Computed values

a free film of brookite (Pbca) TiO2 (with water at a chemical potential of -1.0 eV from a free molecule's energy at 0 K, from bulk and surface energies alone) was studied in LDA on r²SCAN+rVV10 geometries (remark: the same calculation in r2SCAN+rVV10 missed its lab check; probably wrong, as the bulk phases come out in the wrong order; rough under about 2 nm), where its thickness above which it is more stable than the rutile (P42/mnm) phase (at that phase's density) equals 0.97 nm.